methylated amorphous SiO<sub>2</sub> with 2.8 Si-CH<sub>3</sub>/nm² and 1.4 OH/nm² (model of SiOCH), TiCl4 adsorbed, 1.45 nm² periodic slab model
functional: transition-state theory on optB88-vdW//r2SCAN+rVV10
remark: not checked against measurements; one patch of a glass that a learned potential made; the slab may have a lower form
E<sub>a</sub>(molecular desorption, 250 °C) in the Arrhenius rate law: 0.53 eV
150 °C rate constant for desorption as the intact molecule, as log10(k/s⁻¹): 10.4
250 °C rate constant for desorption as the intact molecule, as log10(k/s⁻¹): 11.7
350 °C rate constant for desorption as the intact molecule, as log10(k/s⁻¹): 12.5
450 °C rate constant for desorption as the intact molecule, as log10(k/s⁻¹): 13.0